Compound  Space group  Method  Result
EuPb$_3$  Pm$\bar{3}$m  r²SCAN  Eu–Pb nearest-neighbor distance 3.49 Å
SrAu3Ga  P63/mmc  r²SCAN  formation energy from the elements -0.6 eV per atom